First-principles data

Q: What does r²SCAN on r²SCAN+rVV10 geometries give for intact adsorbed AsH2(tBu) on Cu(111) (clean surface) (surface concentration Γ = 1.14 nm⁻²)?
A: The work function Φ of the adsorbate/substrate system is 3.59 eV.